First-principles data

According to PBEsol ΔSCF on r2SCAN+rVV10 geometries, a surface Rh atom (bonded to 9 Rh, and to Cl of the adsorbate; level with the adsorbate-free surface's top heavy atom; one of 3 alike) beside intact adsorbed SiHCl3 on adsorbate-free Rh(111) (coverage 1.01 × 10¹⁴ cm⁻²) (remark: its lab check passed, but had no case like this; at best metastable, as a reacted form is lower) has a Rh 3d5/2 core-level binding energy relative to E_F (calibrated against one experimental peak) of 306.78 eV and a Rh 3d5/2 BE shift from the substrate signal of -0.44 eV.